DFT results

| Formula | Symmetry | Theory | Theoretical E$_{g}$ [eV] |
|---|---|---|---|
| KBeP | P6$_{3}$/mmc, No. 194 | HSE | 1.82 |